First-principles data

Compound; Space group; Theory; Result
C8H12S2; Cmce; r²SCAN+rVV10; "mean vibrational wavenumber of the C sublattice 784 cm-1; mean vibrational wavenumber of the H sublattice 1660 cm-1; mean vibrational wavenumber of the S sublattice 270 cm-1"
Ag2 S1; Cmcm; r2SCAN; "mean vibrational wavenumber of the Ag sublattice 71 cm-1; mean vibrational wavenumber of the S sublattice 231 cm-1"
double perovskite Ba2ErSbO6; -; r2SCAN; "mean vibrational wavenumber of the Ba sublattice 100 cm-1; mean vibrational wavenumber of the Er sublattice 153 cm-1; mean vibrational wavenumber of the Sb sublattice 251 cm-1; mean vibrational wavenumber of the O sublattice 390 cm-1"
Ba1 Cu4 Fe1 La4 O13; P4/m; r²SCAN+U; "mean vibrational wavenumber of the Ba sublattice 90 cm-1; mean vibrational wavenumber of the La sublattice 121 cm-1; mean vibrational wavenumber of the Cu sublattice 233 cm-1; mean vibrational wavenumber of the Fe sublattice 270 cm-1; mean vibrational wavenumber of the O sublattice 353 cm-1"
C5H6O4; P-1; r²SCAN+rVV10; "mean vibrational wavenumber of the C sublattice 884 cm-1; mean vibrational wavenumber of the H sublattice 1649 cm-1; mean vibrational wavenumber of the O sublattice 502 cm-1"
Br1 Cr1 S1; Pmmn; r²SCAN+rVV10; "mean vibrational wavenumber of the Cr sublattice 236 cm-1; mean vibrational wavenumber of the S sublattice 281 cm-1; mean vibrational wavenumber of the Br sublattice 120 cm-1"
O9 P2 Sn1 Sr2; C2/c; r2SCAN; "mean vibrational wavenumber of the Sr sublattice 125 cm-1; mean vibrational wavenumber of the Sn sublattice 211 cm-1; mean vibrational wavenumber of the P sublattice 641 cm-1; mean vibrational wavenumber of the O sublattice 496 cm-1"
Cu1 Hf1 K1 S3; Cmcm; r2SCAN; "mean vibrational wavenumber of the K sublattice 109 cm-1; mean vibrational wavenumber of the Cu sublattice 131 cm-1; mean vibrational wavenumber of the Hf sublattice 105 cm-1; mean vibrational wavenumber of the S sublattice 254 cm-1"
B1 Be2 Cs1 F2 O3; R32; r2SCAN; "mean vibrational wavenumber of the Cs sublattice 62 cm-1; mean vibrational wavenumber of the Be sublattice 697 cm-1; mean vibrational wavenumber of the B sublattice 935 cm-1; mean vibrational wavenumber of the O sublattice 569 cm-1; mean vibrational wavenumber of the F sublattice 272 cm-1"
α-LaSc3(BO3)4; -; r2SCAN; "mean vibrational wavenumber of the La sublattice 118 cm-1; mean vibrational wavenumber of the Sc sublattice 285 cm-1; mean vibrational wavenumber of the B sublattice 894 cm-1; mean vibrational wavenumber of the O sublattice 489 cm-1"
K3LuSb2; Ibam; r²SCAN+rVV10; "mean vibrational wavenumber of the K sublattice 94 cm-1; mean vibrational wavenumber of the Lu sublattice 97 cm-1; mean vibrational wavenumber of the Sb sublattice 92 cm-1"
S8 V9; P1; r2SCAN; "average phonon frequency 249 cm-1; Debye temperature from the first moment of the phonon density of states 479 K; maximum phonon gap 12 cm-1; E_ZPE 46.4 meV per atom; constant-volume specific heat (Cv, 298 K) 0.521 J/(g K)"
Cl6 Ir1 Sr1; C2/c; r²SCAN+rVV10; "average phonon frequency 176 cm-1; Debye temperature from the first moment of the phonon density of states 338 K; maximum phonon gap 46 cm-1; E_ZPE 32.7 meV per atom; constant-volume specific heat (Cv, 298 K) 0.376 J/(g K)"
Gd2CF2; P-3m1; r2SCAN; "mean vibrational wavenumber of the Gd sublattice 126 cm-1; mean vibrational wavenumber of the C sublattice 414 cm-1; mean vibrational wavenumber of the F sublattice 269 cm-1"
Al1 Cr1 O6 Pt1; P42nm; r2SCAN; "mean vibrational wavenumber of the Pt sublattice 213 cm-1; mean vibrational wavenumber of the Al sublattice 391 cm-1; mean vibrational wavenumber of the Cr sublattice 320 cm-1; mean vibrational wavenumber of the O sublattice 509 cm-1"
Cd1 Se2 Zn1; I-42d; r²SCAN+rVV10; "mean vibrational wavenumber of the Cd sublattice 101 cm-1; mean vibrational wavenumber of the Zn sublattice 145 cm-1; mean vibrational wavenumber of the Se sublattice 156 cm-1"
H1 Li1 Mn1 O5 S1; P21/c; r²SCAN+U; "mean vibrational wavenumber of the Li sublattice 379 cm-1; mean vibrational wavenumber of the Mn sublattice 182 cm-1; mean vibrational wavenumber of the H sublattice 1708 cm-1; mean vibrational wavenumber of the S sublattice 683 cm-1; mean vibrational wavenumber of the O sublattice 489 cm-1"
Mn2 S4 Ti1; C2/m; r2SCAN; "average phonon frequency 203 cm-1; Debye temperature from the first moment of the phonon density of states 390 K; maximum phonon gap 0 cm-1; E_ZPE 37.8 meV per atom; constant-volume specific heat (Cv, 298 K) 0.558 J/(g K)"
As1 Au1 O3; C2/m; r2SCAN; "average phonon frequency 385 cm-1; Debye temperature from the first moment of the phonon density of states 738 K; maximum phonon gap 0 cm-1; E_ZPE 71.5 meV per atom; constant-volume specific heat (Cv, 298 K) 0.285 J/(g K)"
Ba5 Ca1 Te6; C2/m; r²SCAN+rVV10; "mean vibrational wavenumber of the Ba sublattice 83 cm-1; mean vibrational wavenumber of the Ca sublattice 128 cm-1; mean vibrational wavenumber of the Te sublattice 83 cm-1"
Cs1 Fe2 Se3; Cmcm; r²SCAN+rVV10; "mean vibrational wavenumber of the Cs sublattice 56 cm-1; mean vibrational wavenumber of the Fe sublattice 206 cm-1; mean vibrational wavenumber of the Se sublattice 138 cm-1"
Co1 In1 O6 Te1; P312; r²SCAN+U; "mean vibrational wavenumber of the Co sublattice 357 cm-1; mean vibrational wavenumber of the In sublattice 162 cm-1; mean vibrational wavenumber of the Te sublattice 263 cm-1; mean vibrational wavenumber of the O sublattice 501 cm-1"
Cr1 N3 Zn2; Cmc21; r2SCAN; "average phonon frequency 368 cm-1; Debye temperature from the first moment of the phonon density of states 707 K; maximum phonon gap 102 cm-1; E_ZPE 68.5 meV per atom; constant-volume specific heat (Cv, 298 K) 0.500 J/(g K)"
As4 Ba2 Ca1 Ga2; C2/m; r²SCAN+rVV10; "average phonon frequency 134 cm-1; Debye temperature from the first moment of the phonon density of states 256 K; maximum phonon gap 12 cm-1; E_ZPE 24.8 meV per atom; constant-volume specific heat (Cv, 298 K) 0.286 J/(g K)"
As1 In1 S3; Pnma; r²SCAN+rVV10; "mean vibrational wavenumber of the In sublattice 121 cm-1; mean vibrational wavenumber of the As sublattice 143 cm-1; mean vibrational wavenumber of the S sublattice 232 cm-1"
Mg2 Sb2 Zn1; P3m1; r2SCAN; "average phonon frequency 135 cm-1; Debye temperature from the first moment of the phonon density of states 260 K; maximum phonon gap 24 cm-1; E_ZPE 25.2 meV per atom; constant-volume specific heat (Cv, 298 K) 0.334 J/(g K)"
Li1 O4 Si1 Tm1; Pnma; r2SCAN; "mean vibrational wavenumber of the Li sublattice 289 cm-1; mean vibrational wavenumber of the Tm sublattice 140 cm-1; mean vibrational wavenumber of the Si sublattice 590 cm-1; mean vibrational wavenumber of the O sublattice 481 cm-1"
Ag1 Cr4 S8 Zn1; F-43m; r2SCAN; "mean vibrational wavenumber of the Ag sublattice 104 cm-1; mean vibrational wavenumber of the Zn sublattice 142 cm-1; mean vibrational wavenumber of the Cr sublattice 214 cm-1; mean vibrational wavenumber of the S sublattice 265 cm-1"
Ni1 O10 P2 V2; P21/c; r²SCAN+U; "mean vibrational wavenumber of the Ni sublattice 222 cm-1; mean vibrational wavenumber of the V sublattice 348 cm-1; mean vibrational wavenumber of the P sublattice 646 cm-1; mean vibrational wavenumber of the O sublattice 506 cm-1"
Cs2 K2 O5 Te1; P42/mnm; r2SCAN; "mean vibrational wavenumber of the Cs sublattice 63 cm-1; mean vibrational wavenumber of the K sublattice 148 cm-1; mean vibrational wavenumber of the Te sublattice 233 cm-1; mean vibrational wavenumber of the O sublattice 374 cm-1"
Ba2 O6 Pd1 Zr1; Fm-3m; r2SCAN; "mean vibrational wavenumber of the Ba sublattice 112 cm-1; mean vibrational wavenumber of the Pd sublattice 266 cm-1; mean vibrational wavenumber of the Zr sublattice 227 cm-1; mean vibrational wavenumber of the O sublattice 393 cm-1"
Ca5Sb2Te2; Cmce; r²SCAN+rVV10; "mean vibrational wavenumber of the Ca sublattice 156 cm-1; mean vibrational wavenumber of the Sb sublattice 108 cm-1; mean vibrational wavenumber of the Te sublattice 81 cm-1"